DFT results

When hexagonal CaTe [No. 194] (P = 1.5 GPa, initial structure type NiAs) is calculated with r²SCAN (remark: without LO-TO splitting), the highest Γ-point phonon frequency is 261 cm-1. We ran r²SCAN on rhombohedral ScAgTe₂ [No. 160] and found that its formation energy per atom is -0.95 eV per atom.